{"compound": "YNbSi (001)", "space_group": "I4/mmm", "system": "15.5 Å film", "method": "BEEF-vdW", "electron work function [eV]": 2.85}